Simulation summary

Q: What does rev-vdW-DF2 give for the reaction Ru(MeCp)2* → Ru(cyclo[C(CH2)CHCHCHCH])(MeCp)* + H* on Ru(0001) (remark: this method puts whole depositions too far uphill)?
A: The ΔEr (each adsorbed species calculated separately) is -1.96 eV.

Task: estimate the optB88-vdW//rev-vdW-DF2 result for the CHCO* fragmentation step giving CH* + CO* on an Ir(211) slab (remark: not checked against measurements).
Answer: ΔEr (each adsorbed species calculated separately) -1.21 eV

Q: What does RPBE//rev-vdW-DF2 give for the reaction Al(CH3)3* + MoO2F2* → Al(CH3)3F* + MoO2F* on Mo(110) (remark: this method puts whole depositions too far uphill)?
A: The ΔEr (each adsorbed species calculated separately) is -0.19 eV.

Task: estimate the RPBE//r2SCAN+rVV10 result for the reaction H* + H* → H2(g) (recombinative desorption) at neighbouring atoms of two dimers in one row (Si-H and Si-H) on H-covered Si(001)-2×1, strained by +1.5% in its plane (2.44 nm² cell) (remark: not checked against measurements).
Answer: ΔE to the non-interacting products (reaction energy) 2.07 eV, surface reaction energy excluding product desorption 2.10 eV and desorption energy E_des (gaseous product) -0.03 eV